First-principles data

formula; symmetry; case; theory; remark; result
titanium mononitride; Fm-3m; ordered O-for-N substitution (1 per 8 N sites), neutral Ti8N7O cell of symmetry Fm-3m, in tension along [100], other stresses relaxed; RPBE; -; "true tensile stress at 1% strain 4.26 GPa; true tensile stress at 2.5% strain 9.62 GPa; true tensile stress at 5% strain 16.3 GPa; true tensile stress at 7.5% strain 20.9 GPa; true tensile stress at 10% strain 23.7 GPa; true tensile stress at 12.5% strain 24.3 GPa"
vanadium mononitride; Fm-3m; tensile axis ∥ [111], all other σij = 0; r2SCAN; in r2SCAN the structure is unstable, or nearly so, even before it's strained; "true tensile stress at 15% strain 43.8 GPa; true tensile stress at 17.5% strain 51.9 GPa; true tensile stress at 20% strain 60.3 GPa; true tensile stress at 22.5% strain 68.5 GPa; true tensile stress at 25% strain 76.1 GPa; true tensile stress at 27.5% strain 82.8 GPa"
titanium disilicide; Cmcm; C49, axes ordered a < c < b, [100] uniaxial tension, transverse and shear stresses relaxed; PBEsol; past the first instability in r2SCAN; "true tensile stress at 15% strain 21.9 GPa; true tensile stress at 17.5% strain 22.1 GPa; true tensile stress at 20% strain 21.7 GPa; true tensile stress at 22.5% strain 21.4 GPa"
aluminum arsenide; F-43m; tensile axis ∥ [210], all other σij = 0; r2SCAN; -; "true tensile stress at 15% strain 13.1 GPa; true tensile stress at 17.5% strain 14.5 GPa; true tensile stress at 20% strain 15.6 GPa; true tensile stress at 22.5% strain 16.4 GPa; true tensile stress at 25% strain 16.9 GPa; true tensile stress at 27.5% strain 17.0 GPa"